Within r²SCAN+rVV10, CrSeS (C2/m) is found to have a site magnetic moment (max.) of 2.78 μ_B, a net magnetization of 0.00 T and an energy gain of the FM state over the most stable alternative spin configuration of -27 meV per magnetic atom. Li₅TiP₃ (C2/m) was studied in r²SCAN+rVV10, where its E_form equals -0.87 eV atom⁻¹. Within phonons alone in r²SCAN, at 300 K, thorium diantimonide (P4/nmm) is found to have an electron mean free path λ (300 K) of 10.0 nm. Pd₂BeAl (Fm3̄m) (wavelength: 633, thickness: 10) was studied in PBEsol, where its minimum ħω_p over polarizations equals 8.11 eV, its ωp,mid/ωp,max (principal values) equals 1, its 633 nm reflectivity equals 75 %, its −ε1/ε2 at 633 nm equals 1.90, its CIELAB lightness equals 81 and its a* value equals 5. Within HSE06, HgSO₃F (P1̄) is found to have a calculated band gap Eg of 4.81 eV. PdAlSi (F4̄3m) was studied in r2SCAN, where its ρ equals 5.54 g/cm3, its formation energy with respect to competing phases equals 113 meV atom⁻¹, its cohesive energy equals 4.62 eV atom⁻¹ and its density of states at the Fermi level equals 0.32 per eV per atom. ScTiMo₂C₄ (P3̄m1) was studied in linear response in r²SCAN, where its electron-phonon coupling constant λ equals 1.36. Within r²SCAN+rVV10, Ag₂TeS₃ (Cc) is found to have a total magnetic moment per atom of 0.00 μB per atom.